Calculated properties

amorphous SiO2 with 4.1 Si-CH3 groups/nm², C atom (in C2H5; bonded to 3 H and C) of reacted AlEt3 (split into C4H10Al (on O) and C2H5 (on Si)), at a coverage of 0.69/nm² by r2SCAN+rVV10 (remark: one small patch, and a learned potential made the glass; other products may be lower) → C–H bond length 1.09 angstrom, interatomic distance between bonded C atoms 1.53 angstrom, vertical position with respect to the top non-H surface atom prior to adsorption 0.5 angstrom